First-principles data

formula; system; theory; remark; q (E_VBM ≤ E_F ≤ E_CBM, Al0.25Ga0.75N) [e]
Ga dangling bond (backed by three N) with Mg in place of the Ga near the interface of Al2O3 on Al0.25Ga0.75N(0001); depth 0.8 Å in the Al0.25Ga0.75N, Ga-polar (0001) face against Al2O3, interface 1; r2SCAN; "one site in one model; shallow levels aren't counted"; 0.00
an N dangling bond (backed by two Ga and one Al) with Se in place of the N near the interface of Si3N4 on the polar faces of Al0.25Ga0.75N; 1.1 Å into the Al0.25Ga0.75N from interface 2, the N face, (000-1), of Al0.25Ga0.75N against Si3N4; TASK; "one site in one model; shallow levels aren't counted; includes a wider rearrangement of the stack"; 0.00